{"formula": "aminated (001) surface of monoclinic HfO2, with 3.8 bridging NH2 and 3.8 bridging OH per nm²", "case": "etch step HCl(g) → Cl (on 1 Hf) + H (on 1 O) (HCl splitting its H-Cl bond, starting over Hf and O), 1.06 nm² cell", "xc": "RPBE//r2SCAN+rVV10", "remark": "not checked against measurements; the surface is metastable, as it has a lower form", "reaction energy with the separated reactants as the zero of energy [eV]": -0.55}
{"formula": "amorphous Si3N4 with 4.3 NH2 and 4.3 NH per 100 Å² of surface", "case": "reaction Ru(tmm)(CO)3 → Ru(tmm)(CO)2* + CO (Ru(tmm)(CO)3 = tricarbonyl(trimethylenemethane)ruthenium) at a full inhibitor layer of butylamine (bound by BuNH2 → C4H11N*; 1.7 per nm²), less one molecule per cell,, 1.16 nm² cell, gas at 10 Pa", "xc": "transition-state theory on HSE06-D3(BJ)//r2SCAN+rVV10", "remark": "not checked against measurements; its edge-sharing tetrahedra may be unusually reactive; one patch of a glass that a learned potential made; other bonds change too; the slab has a lower form; with estimated vibrations", "−kB d ln k_des/d(1/T) of the gaseous product at 250 °C [eV]": 0.17, "log10 of the first-order rate constant for desorption of the gaseous product in s⁻¹ at 250 °C": 12.6}
{"formula": "polar orthorhombic (Pca21) HfO2 with Ba on 3.12% of the cation sites and compensating vacancies on 1.56% of the O sites", "case": "(111) film at -1% biaxial strain, one quasi-random Hf31BaO63 cell, uniform polarization reversal through the tetragonal structure", "xc": "LDA", "remark": "the same calculation in r2SCAN+rVV10 missed its lab check; real films switch at far lower fields", "ideal coercive field from the steepest point of the switching energy profile, forward [MV/cm]": 15.3, "intrinsic Ec from the steepest slope of the path (backward) [MV/cm]": 8.4}
{"formula": "gas-phase ion-pair formation e⁻ + Y(MeCp)3 → Y(MeCp)2⁺ + MeCp⁻ + e⁻", "xc": "r2SCAN-D4//ωB97X-D3(BJ)", "remark": "not checked against measurements", "thermochemical threshold Eth(0 K) [eV]": 6.92}
{"formula": "amorphous indium-zinc oxide (1:2 In:Zn)", "case": "O atom (neighbours Zn at 1.90 Å (which has 4 O), Zn at 2.06 Å (4 O), In at 2.23 Å (6 O), Zn at 2.26 Å (4 O); H at 2.28 Å; 2.28 Å from the defect) with the most spin in its sphere at interstitial H (charge 0; as H on metal; nearest metals Zn at 1.7 Å, Zn at 1.8 Å, In at 2.8 Å, Zn at 2.9 Å and Zn at 3.3 Å)", "xc": "LAK on r2SCAN geometries", "remark": "a learned potential made the glass; the structure isn't a minimum in HSE06; this form is never the stable one in HSE06", "site-projected s spin magnetisation (PAW sphere) [electrons]": 0.007, "p-orbital spin population in the atom's PAW sphere [electrons]": 0.226}
{"formula": "8-formula-unit perovskite CaTiO3 cell containing 1 Mg in place of Ti and 1 vacant O site", "case": "lowest arrangement found, stress-free, space group P1", "xc": "LDA", "remark": "not checked against measurements", "theoretical bandgap energy [eV]": 2.3}
{"formula": "aqueous oxidation of the Si-C bond of Si(OH)3-CH3 (a cluster model of a low-k organosilicate) by HO2⁻", "case": "3 further explicit waters, etchant at 1 mol/L, multistep oxidation", "xc": "r2SCAN-D4/SMD//B3LYP-D4", "remark": "this method missed its lab check; the change with temperature is unreliable", "decadic logarithm of the Eyring–Polanyi rate per bond in s⁻¹ at 80 °C with etchant at 1 mol dm⁻³": 1.6}
{"formula": "interstitial H in amorphous In-Ga-Zn oxide (In:Ga:Zn = 3:1:2)", "case": "mean over samples", "xc": "HSE06 (relaxed in HSE06) + transition-state theory with r2SCAN prefactors", "remark": "a learned potential made the glass; the activation energy is too high, to judge by measurements", "log10 of the defect diffusion coefficient in cm²/s for charge state +1 at 100 °C": -18.0, "log10 of the defect diffusion coefficient in cm²/s for charge state +1 at 200 °C": -14.5, "log10 of the defect diffusion coefficient in cm²/s for charge state +1 at 300 °C": -12.2, "log10 of the defect diffusion coefficient in cm²/s for charge state +1 at 400 °C": -10.6}
{"formula": "gaseous InMe2(CH2tBu)⁻", "case": "doublet, anion of: dimethyl(neopentyl)indium", "xc": "ωB97X-D3(BJ)", "minimum In–C distance between central atom and ligand [Å]": 2.230, "maximum centre-to-ligand In–C distance [Å]": 2.241, "C-In-C bond angle (min.) [degrees]": 107, "largest C–In–C bond angle [degrees]": 114}
{"formula": "w-GaN:B with B at 4.17% of cation sites", "case": "(0001) film at -1% biaxial strain, one quasi-random Ga46B2N48 cell", "xc": "r²SCAN", "remark": "not checked against measurements", "kt² [%]": 0.7}
{"formula": "amorphous In-Ga-Zn oxide (In:Ga:Zn = 2:1:1)", "case": "O atom (neighbours Zn at 1.98 Å (which has 5 O), In at 2.02 Å (5 O), In at 2.15 Å (6 O); 3.02 Å from the defect) at an O vacancy (charge 0; the missing O was bonded to 2 In and 1 Ga; nearest metals Ga at 1.6 Å, In at 1.9 Å, In at 2.6 Å, Zn at 2.7 Å and Zn at 2.9 Å)", "xc": "r²SCAN", "remark": "not checked against measurements; a learned potential made the glass; with the core hole its sign may differ", "initial-state O 1s binding energy relative to the average for oxygen in the defect-free film [eV]": -0.30, "O 1s BE shift (initial state only, same atom, defective minus pristine) [eV]": 0.30}
{"formula": "EtSH adsorbed on dried amorphous SiO2, with strained, exposed Si and 1.4 free OH per nm²", "case": "coverage 0.69 per nm², intact", "xc": "r2SCAN+rVV10", "remark": "this method missed its lab check; one small patch, and a learned potential made the glass; the surface is metastable, as it has a lower form; at best metastable, as a reacted form is lower in r2SCAN+rVV10", "adsorption energy (negative if bound) [eV]": -1.02}